First-principles data

Formula; Symmetry; Functional; Volume [Å³/atom]
ZnPSeS2; C2/m; PET-OMAD-S+D3(BJ) (machine-learned potential); 19.1